First-principles data

amorphous SiO2 with a surface OH density of 4.1 nm⁻², band of the C-C stretch of CH3 bonded to C (mixed with the C-C stretch of CH2 bonded to C and Si; one mode per cell) at the reacting site after the step O-H* + Si(nPr)Cl3 → O-Si(nPr)Cl2* + HCl, in-plane cell area of 1.5 nm² by DFT-PBEsol (remark: not checked against measurements; one small patch, and a learned potential made the glass; the product may have lower forms; rough, from few k-points) -> infrared intensity (per cell, summed over both in-plane directions) 8.8 km/mol